Computed values

Y₃ZnPO₃F₂ (R3̄m) by r2SCAN → density 5.17 g cm⁻³, energy above the convex hull of competing phases 2 meV/atom, E_coh 6.11 eV atom⁻¹
NbSi₂P₄ (P6₃/mmc) by r2SCAN → density 3.25 g cm⁻³, E_coh 4.58 eV atom⁻¹, DOS at EF 0.241 per eV per atom
Mg₅TeSe₃S (P2₁) by r2SCAN → density 3.21 g cm⁻³, energy above the convex hull of competing phases 16 meV/atom, E_coh 3.55 eV atom⁻¹
Fe2AlB2 (Pbam) by r2SCAN → density 5.96 g cm⁻³, energy above the convex hull of competing phases -61 meV/atom, E_coh 5.37 eV atom⁻¹, DOS at EF 0.12 per eV per atom
Ga₄O₅ (C2/m) by r2SCAN → density 5.55 g cm⁻³, energy above the convex hull of competing phases 148 meV/atom, E_coh 4.64 eV atom⁻¹, DOS at EF 0.09 per eV per atom
Na₂PdPtIn (P2/m) by r2SCAN+rVV10 → density 7.20 g cm⁻³, energy above the convex hull of competing phases 75 meV/atom, E_coh 3.40 eV atom⁻¹, DOS at EF 0.31 per eV per atom
BaAg (Cmcm) by PBEsol → density 5.95 g cm⁻³, energy above the convex hull of competing phases 7 meV/atom, DOS at EF 0.76 per eV per atom [lab value: BaAg (FeB type, Pnma): density = 5.68 g/cm³ (X-ray diffraction)]
BaPbSeIF (P4/nmm) by optB86b-vdW → density 6.12 g cm⁻³
Zr₂Sb₂N (P3̄m1) by r2SCAN → density 6.87 g cm⁻³, energy above the convex hull of competing phases 193 meV/atom, E_coh 5.22 eV atom⁻¹, DOS at EF 0.39 per eV per atom
Mg₇Zn₈AlOF₃₁ (Cmm2) by r2SCAN+rVV10 → density 4.18 g cm⁻³, energy above the convex hull of competing phases 33 meV/atom, E_coh 4.46 eV atom⁻¹
Cs2TlBiSe3 (P213) by r2SCAN+rVV10 → density 5.90 g cm⁻³, energy above the convex hull of competing phases 8 meV/atom, E_coh 3.01 eV atom⁻¹
BaIrAs₃ (I4mm) by r2SCAN → density 8.61 g cm⁻³, energy above the convex hull of competing phases 185 meV/atom, E_coh 4.22 eV atom⁻¹, DOS at EF 0.25 per eV per atom
KMgAs (P4/nmm) by optB86b-vdW → density 2.89 g cm⁻³, energy above the convex hull of competing phases -118 meV/atom
Zr3CN2 (I4/mmm) by r2SCAN → density 7.00 g cm⁻³, energy above the convex hull of competing phases 8 meV/atom, E_coh 7.38 eV atom⁻¹, DOS at EF 0.26 per eV per atom
Zr3Be5Si (P-6m2) by r2SCAN → density 4.61 g cm⁻³, energy above the convex hull of competing phases 46 meV/atom, E_coh 4.93 eV atom⁻¹, DOS at EF 0.34 per eV per atom
BaRh4Si3 (P4/mmm) by r2SCAN → density 7.25 g cm⁻³, energy above the convex hull of competing phases 24 meV/atom, E_coh 5.58 eV atom⁻¹, DOS at EF 0.30 per eV per atom
Chevrel-phase MgMo₃Se₄ (P1̄) by r2SCAN → density 6.25 g cm⁻³, energy above the convex hull of competing phases -2 meV/atom, E_coh 4.38 eV atom⁻¹
Y₂AlVO₆ (P2₁/c) by r2SCAN → density 5.45 g cm⁻³, energy above the convex hull of competing phases 10 meV/atom, E_coh 6.81 eV atom⁻¹
CsNa₃Li₁₂Ge₄O₁₆ (I4/m) by r2SCAN → density 3.44 g cm⁻³, energy above the convex hull of competing phases 1 meV/atom, E_coh 4.41 eV atom⁻¹
Ho₂ScHfRe₆Ir₂ (P3m1) by r2SCAN → density 16.23 g cm⁻³, energy above the convex hull of competing phases 60 meV/atom, DOS at EF 0.49 per eV per atom
Ni₃Ir₄Zn (P6̄m2) by r2SCAN → density 16.08 g cm⁻³, energy above the convex hull of competing phases 76 meV/atom, E_coh 5.47 eV atom⁻¹, DOS at EF 1.14 per eV per atom
BeGa₂O₄ (R3̄) by r2SCAN → density 4.53 g cm⁻³, energy above the convex hull of competing phases 14 meV/atom, E_coh 5.30 eV atom⁻¹
potassium orthovanadate (P2₁3) by r2SCAN → density 2.73 g cm⁻³, energy above the convex hull of competing phases 17 meV/atom, E_coh 4.68 eV atom⁻¹
LaBiGeO6 (P312) by r2SCAN+rVV10 → density 6.90 g cm⁻³, energy above the convex hull of competing phases 35 meV/atom, E_coh 5.21 eV atom⁻¹
Ra₂CdO₃ (Cmc2₁) by r2SCAN+rVV10 → density 8.20 g cm⁻³, energy above the convex hull of competing phases 49 meV/atom, E_coh 4.33 eV atom⁻¹
CdI2-type tin diselenide by r2SCAN+rVV10 → density 5.82 g cm⁻³, energy above the convex hull of competing phases -67 meV/atom, E_coh 3.40 eV atom⁻¹ [lab value: density = 6.01 g/cm³ (trigonal), cohesive energy = 3.03 eV per atom (heats of formation)]
CsGa₂Ta₈Te₈ (P4/m) by r2SCAN → density 8.43 g cm⁻³, energy above the convex hull of competing phases -20 meV/atom, E_coh 5.15 eV atom⁻¹, DOS at EF 0.36 per eV per atom
Ba₇Hf₈S₂₃ (Pc) by r2SCAN+rVV10 → density 5.57 g cm⁻³, energy above the convex hull of competing phases 46 meV/atom, E_coh 5.77 eV atom⁻¹, DOS at EF 0.16 per eV per atom
AgCu₄I₅ (I4̄) by r2SCAN → density 5.75 g cm⁻³, energy above the convex hull of competing phases 23 meV/atom, E_coh 2.68 eV atom⁻¹
Ti₄PtAuC₃ (P2₁/m) by r2SCAN → density 9.21 g cm⁻³, energy above the convex hull of competing phases 51 meV/atom, E_coh 6.49 eV atom⁻¹, DOS at EF 0.32 per eV per atom
SbSe₂ (C2/m) by r2SCAN+rVV10 → density 5.62 g cm⁻³, energy above the convex hull of competing phases -2 meV/atom, E_coh 2.96 eV atom⁻¹
ZrPd₃ (I4/mmm) by r2SCAN → density 10.58 g cm⁻³, energy above the convex hull of competing phases 56 meV/atom, E_coh 5.29 eV atom⁻¹, DOS at EF 0.33 per eV per atom